At the r2SCAN meta-GGA level, Ga1 Ir1 Sr4 (C2/c, no. 15) shows a principal component of the electric field gradient at the gallium site of 4.04 ×10²¹ V/m², an EFG asymmetry parameter η at the Ga site of 0.34, a Ga quadrupolar coupling constant C_Q (absolute value) of 16.7 MHz and a highest nuclear quadrupole resonance frequency of gallium of 8.51 MHz.